Computed values

When monoclinic RbLi3S2 [C2/m] is calculated with r2SCAN, the mean atomic volume is 20.7 Å³/atom.
We ran r2SCAN on monoclinic NaBS4O14 [P2_1/c] and found that its mean atomic volume is 14.3 Å³/atom.
When tetragonal MgRh5Al4 [P4/mmm] is calculated with r2SCAN, the mean atomic volume is 13.5 Å³/atom.
We ran r2SCAN on orthorhombic PdPt5 [Cmmm] and found that its mean atomic volume is 15.4 Å³/atom.
We ran r2SCAN+U on rhombohedral Rb2CoMnCl6 [R-3m] and found that its mean atomic volume is 24.9 Å³/atom.
When Rb3Y3US8 [R-3m] is calculated with r2SCAN+rVV10, the mean atomic volume is 28.8 Å³/atom.
When cubic Fr2PuI6 [Fm-3m] is calculated with r2SCAN+U, the mean atomic volume is 49.1 Å³/atom.
When orthorhombic Y2ScRhGa3Ge2 [Amm2] is calculated with r2SCAN, the mean atomic volume is 18.8 Å³/atom.
We ran r2SCAN+rVV10 on Ag2IrBr4F2 [C2/m] and found that its mean atomic volume is 21.9 Å³/atom.
When monoclinic Cs2RbGdF6 [P2_1/c] is calculated with r2SCAN, the mean atomic volume is 22.8 Å³/atom.
When triclinic AgPu2F8 [P-1] is calculated with r2SCAN+U, the mean atomic volume is 13.1 Å³/atom.
We ran r2SCAN+rVV10 on FrRb2Ag3As2 [R-3m] and found that its mean atomic volume is 30.2 Å³/atom.
When rhombohedral Ca4Pt3Ag [R-3m] is calculated with r2SCAN, the mean atomic volume is 21.7 Å³/atom.
When orthorhombic LaUPu2O8 [Pmmm] is calculated with r2SCAN+U, the mean atomic volume is 13.6 Å³/atom.
When monoclinic Eu2Pd2In [C2/c] is calculated with r2SCAN, the mean atomic volume is 24.1 Å³/atom.
We ran r2SCAN on tetragonal Li2AgVSe4 [I-4] and found that its mean atomic volume is 24.4 Å³/atom.